Calculated properties

Task: estimate the DFT-PBE result for orthorhombic In$_2$GaS$_3$ (No. 71).
Answer: energy of formation -0.4 eV per atom

Task: estimate the DFT (LDA) result for trigonal MnRuCo$_2$Pb$_2$ (No. 164) (remark: doubtful: it includes the strain energy of another functional's geometry).
Answer: energy of formation 0.5 eV per atom